DFT results

With GGA-PBEsol, we obtain for β-tricalcium dinitride a compression modulus of 77 GPa.
Calculations on cubic Ga1 H6 Y1 (Fm-3m) with r²SCAN yield a hole conductivity effective mass (directional harmonic mean) of 0.518 m0, a GH of 20.95 GPa, an E_Hill of 54.67 GPa, an elastic stiffness c11 of 110.7 GPa and an elastic stiffness c12 of 14.75 GPa.